Compound, Space group, Theory, Mass that the first step gives off as O2 [%]
hexagonal barium rhodium niobium oxide Ba2RhNbO6, P-6m2, r²SCAN, 4.2